Simulation summary

* Cr₃MnTa₂ [R3̄m, rhombohedral], lattice fixed to that of Ta₂V₃Mn: HSE06 (remark: without LO-TO splitting) highest Γ-point phonon frequency 340 cm-1
* CsI₄In₂Tl [P2/m, monoclinic]: PBEsol Debye temperature from elastic constants 102.6 K
* AlAuCaLi [Cmc2₁, orthorhombic]: rev-vdW-DF2 mean density of states in a window of roughly ±0.2 eV centred on EF 0.464 states/eV per atom
* 2H-CuO₂Y [P6₃/mmc, hexagonal]: PET-OMAD-S+D3(BJ) (machine-learned potential) average volume per atom 14.8 Å³/atom
* AuLuPtRh [Pmmm, orthorhombic]: PBEsol lowest ω_opt(Γ) (< 0 if imaginary) 99.84 cm-1
* AlN₂Nb [I4₁/amd, tetragonal]: PBEsol mean density of states in a window of roughly ±0.2 eV centred on EF 0.215 states/eV per atom, polycrystalline shear modulus in the Voigt-Reuss-Hill approximation 175.7 GPa, E_VRH 439.3 GPa, elastic constant C11 565.6 GPa, elastic constant C12 174.2 GPa, elastic constant C13 123.0 GPa
* Ge₂Ni₂PtRh [P4mm, tetragonal]: PBEsol lowest ω_opt(Γ) (< 0 if imaginary) 90.31 cm-1, ρab (phonon-limited, 300 K) 25.03 μΩ·cm, phonon-limited electrical resistivity ρc at 300 K 21.03 μΩ·cm, λ 0.243, electronic MFP λe (T = 300 K) 7.146 nm
* HfNbRuZn [I4/mmm, tetragonal]: BEEF-vdW mean density of states in a window of roughly ±0.2 eV centred on EF 0.807 states/eV per atom
* AsNaSe₃ [C2/m, monoclinic]: r2SCAN (remark: doubtful) electron effective mass m* 0.69 m0
* tetragonal silver indium sulfide: r²SCAN+D4 (remark: doubtful: it includes the strain energy of another functional's geometry) formation energy from the elements -0.61 eV per atom
* PdS₂V [R3̄m, rhombohedral]: r2SCAN product of resistivity and electron mean free path in the ab plane 19.47 10⁻¹⁶ Ω m², product of resistivity and electron mean free path along the c direction 93.30 10⁻¹⁶ Ω m²
* BePb₄SSe₄ [R3m, rhombohedral]: r2SCAN electron effective mass m* 0.71 m0